Simulation summary

compound	symmetry	system	experimental value	theory	result
TiIBr2	Cmcm	-	-	r2SCAN+U+rVV10	mass per unit volume 4.49 g/cm3; signed distance to the hull of all other phases (positive above) 51 meV atom⁻¹
LiCuTe	R-3m	-	-	rev-vdW-DF2	mass per unit volume 5.34 g/cm3; signed distance to the hull of all other phases (positive above) 100 meV atom⁻¹
Ti3VO8	C222	-	-	DFT (r2SCAN)	mass per unit volume 3.97 g/cm3; signed distance to the hull of all other phases (positive above) 34 meV atom⁻¹; cohesive energy 6.57 eV/atom; DOS at E_F 0.06 per eV per atom
Li4TiS4	I41/amd	no spin	-	r2SCAN+rVV10	mass per unit volume 2.03 g/cm3; cohesive energy 4.03 eV/atom
K2SrY2Se5	P2/m	-	-	r2SCAN+rVV10	mass per unit volume 4.22 g/cm3; cohesive energy 4.68 eV/atom
MnPdAs	F-43m	-	-	DFT (r2SCAN)	mass per unit volume 7.39 g/cm3; signed distance to the hull of all other phases (positive above) 52 meV atom⁻¹; cohesive energy 3.80 eV/atom; DOS at E_F 0.33 per eV per atom
NiO	Fm-3m	-	density = 6.809 g/cm³ (bunsenite, X-ray), cohesive energy = 4.7237 eV per atom (cubic, 0 K)	DFT (r2SCAN)	mass per unit volume 6.88 g/cm3; signed distance to the hull of all other phases (positive above) -98 meV atom⁻¹; cohesive energy 4.91 eV/atom
CeOCl	P4/nmm	-	density = 5.5 g/cm³ (tetragonal)	r2SCAN+U	mass per unit volume 5.55 g/cm3; signed distance to the hull of all other phases (positive above) -195 meV atom⁻¹
K2NiAs2	Cmcm	-	-	r2SCAN+rVV10	mass per unit volume 3.71 g/cm3; signed distance to the hull of all other phases (positive above) -20 meV atom⁻¹; cohesive energy 3.10 eV/atom
Ba2Zr3Ti2O9	P4/mmm	-	-	DFT (r2SCAN)	mass per unit volume 5.82 g/cm3; signed distance to the hull of all other phases (positive above) 107 meV atom⁻¹; cohesive energy 6.72 eV/atom; DOS at E_F 0.16 per eV per atom
TlAuCl2	Cmme	-	-	DFT (r2SCAN)	mass per unit volume 6.63 g/cm3; signed distance to the hull of all other phases (positive above) 28 meV atom⁻¹; cohesive energy 2.78 eV/atom
CaSn3	Pm-3m	-	density = 5.989 g/cm³ (298 K)	DFT (r2SCAN)	mass per unit volume 6.18 g/cm3; signed distance to the hull of all other phases (positive above) 53 meV atom⁻¹; cohesive energy 3.32 eV/atom; DOS at E_F 0.24 per eV per atom
ZnSc2SeS3	R-3m	-	-	r2SCAN+D3	mass per unit volume 3.73 g/cm3; signed distance to the hull of all other phases (positive above) 22 meV atom⁻¹
CNSeI	Pnma	-	-	r2SCAN+D4	mass per unit volume 3.64 g/cm3; signed distance to the hull of all other phases (positive above) 490 meV atom⁻¹
LiHSO4	P1	-	LiHSO4 (P21/c): density = 2.123 g/cm³ (given as specific gravity)	r2SCAN+rVV10	mass per unit volume 2.47 g/cm3; signed distance to the hull of all other phases (positive above) 36 meV atom⁻¹; cohesive energy 4.26 eV/atom
CsNa3SiO4	C2/c	-	-	DFT (r2SCAN)	mass per unit volume 3.74 g/cm3; signed distance to the hull of all other phases (positive above) 19 meV atom⁻¹; cohesive energy 4.44 eV/atom
MgCo3Rh4	Im-3m	-	-	DFT (r2SCAN)	mass per unit volume 9.55 g/cm3; signed distance to the hull of all other phases (positive above) 11 meV atom⁻¹; cohesive energy 4.83 eV/atom; DOS at E_F 0.58 per eV per atom
TiBr4	P2/c	spin-restricted	TiBr4 (Pa-3): density = 3.42 g/cm³, cohesive energy = 3.13 eV per atom (heats of formation)	DFT (PBE)	mass per unit volume 3.20 g/cm3; cohesive energy 3.35 eV/atom
Mo2P3	Cmc21	-	-	DFT (r2SCAN)	mass per unit volume 6.42 g/cm3; signed distance to the hull of all other phases (positive above) 86 meV atom⁻¹; cohesive energy 4.82 eV/atom; DOS at E_F 0.26 per eV per atom
NpOsPd	P3m1	-	-	DFT (PBE)	mass per unit volume 16.13 g/cm3; signed distance to the hull of all other phases (positive above) 111 meV atom⁻¹; cohesive energy 5.87 eV/atom; DOS at E_F 2.20 per eV per atom
ZnAl2Te4	I-42m	-	ZnAl2Te4 (phase not stated): density = 4.955 g/cm³ (x-ray density)	r2SCAN+rVV10	mass per unit volume 4.93 g/cm3; cohesive energy 3.29 eV/atom
Mn2CoNi	P4/mmm	-	-	DFT (PBE)	mass per unit volume 7.80 g/cm3; signed distance to the hull of all other phases (positive above) 76 meV atom⁻¹; cohesive energy 4.41 eV/atom; DOS at E_F 0.66 per eV per atom
TlRuO4	C2/c	-	-	DFT (r2SCAN)	mass per unit volume 8.18 g/cm3; signed distance to the hull of all other phases (positive above) 126 meV atom⁻¹; cohesive energy 4.12 eV/atom; DOS at E_F 0.43 per eV per atom
weberite (Na2MgAlF7)	-	-	density = 2.96 g/cm³ (weberite, specific gravity of mineral)	DFT (r2SCAN)	mass per unit volume 2.99 g/cm3; signed distance to the hull of all other phases (positive above) -4 meV atom⁻¹; cohesive energy 4.82 eV/atom
LiTa2WB6	P-1	-	-	DFT (PBE)	mass per unit volume 10.65 g/cm3; signed distance to the hull of all other phases (positive above) 18 meV atom⁻¹; cohesive energy 6.91 eV/atom; DOS at E_F 0.25 per eV per atom
K2Cr4O13	C2	spin-restricted	K2Cr4O13 (Pc): density = 2.66 g/cm³ (X-ray density, X-ray diffraction)	DFT (r2SCAN)	mass per unit volume 2.45 g/cm3; cohesive energy 4.61 eV/atom
BeCN2	I-42d	-	-	DFT (r2SCAN)	mass per unit volume 2.16 g/cm3; cohesive energy 5.78 eV/atom
Na3MnAsCl2	P4/nmm	-	-	DFT (PBE)	mass per unit volume 2.89 g/cm3; signed distance to the hull of all other phases (positive above) 13 meV atom⁻¹; cohesive energy 3.07 eV/atom
Ba3Si4B4O17	P-1	-	-	DFT (r2SCAN)	mass per unit volume 4.05 g/cm3; signed distance to the hull of all other phases (positive above) 43 meV atom⁻¹; cohesive energy 6.49 eV/atom
UGe2	P21/m	-	-	DFT (r2SCAN)	mass per unit volume 9.77 g/cm3; signed distance to the hull of all other phases (positive above) 40 meV atom⁻¹; cohesive energy 4.77 eV/atom; DOS at E_F 0.55 per eV per atom
CoFeCrO4	Imma	-	-	DFT (r2SCAN)	mass per unit volume 5.34 g/cm3; signed distance to the hull of all other phases (positive above) -1 meV atom⁻¹; cohesive energy 5.30 eV/atom
OsSi2P4	Cmc21	-	-	DFT (r2SCAN)	mass per unit volume 5.35 g/cm3; cohesive energy 4.80 eV/atom